Computed values

r2SCAN gives the Ti$_{2}$NbN$_{3}$(001) surface in Immm (4.5-Å-thick slab) (remark: doubtful: it includes the strain energy of another functional's geometry) a surface energy per unit area of 2.91 J m-2.
MACE-MPA-0 (machine-learned potential) predicts that the In$_{3}$P$_{2}$Sb(100) surface in I$\bar{4}$m2 (6.5-Å-thick slab) has a surface energy per unit area of 0.47 J m-2.